r2SCAN gives In on Ga's site next to a vacancy of N in wurtzite GaN (P63mc) (net spin 1 μB at charge +2 and 0 μB at charge +1) (remark: one charge would lose its carrier to a band; from an extrapolated curve; such values missed their lab check) a Franck–Condon shift d_FC in charge state +2, from the geometry of charge state +1 of 0.54 eV and a Huang–Rhys S of the final charge state +2 after a vertical transition at the geometry of charge state +1 of 23. HISS gives Rh_i in α-Al2O3 (R-3c, #167) (spin-polarized, total moment 0 μB at charge state +3 and 1 μB at charge state +2, not the lowest-energy structure but a metastable one at charge state +3) (remark: such values missed their lab check) a Franck–Condon shift d_FC in charge state +3, from the geometry of charge state +2 of 1.72 eV, a Huang–Rhys S of the final charge state +3 after a vertical transition at the geometry of charge state +2 of 21, a ħω_eff, charge state q = +3, along the +3/+2 configuration coordinate of 76 meV, a Franck–Condon shift d_FC in charge state +2, from the geometry of charge state +3 of 1.82 eV, a Huang–Rhys S of the final charge state +2 after a vertical transition at the geometry of charge state +3 of 23 and a ħω_eff, charge state q = +2, along the +3/+2 configuration coordinate of 72 meV.